DFT results

compound; symmetry; system; method; remark; result
clean TiN(100); -; "C atom (in C2H5; bonded to 3 H and C) of the adsorbed product of the step AlEt3 → AlEt2* + Et*, adsorbed at a surface density of 0.86 × 10¹⁴ per cm²"; RPBE ΔSCF on r²SCAN+rVV10 geometries; "its lab check passed, but had no case like this; the product may have lower forms"; core-level C 1s binding energy (from the Fermi level, calibrated to one measured line) 285.00 eV
GaN; P63mc; recoiling Ga atom, wurtzite structure, bonded to 4 N, 192-atom cell at 0 K, kicked about 3° off [11-20], 33° from pointing at a bonded neighbour, on a line that passes 0.2 Å from the Ga atom 3.2 Å ahead; r²SCAN molecular dynamics; -; "greatest kinetic energy of any other atom (after a recoil of 35.7 eV) 12.7 eV; greatest kinetic energy of any other atom (after a recoil of 42.8 eV) 16.6 eV; greatest kinetic energy of any other atom (after a recoil of 51.4 eV) 21.3 eV; greatest kinetic energy of any other atom (after a recoil of 61.6 eV) 27.3 eV"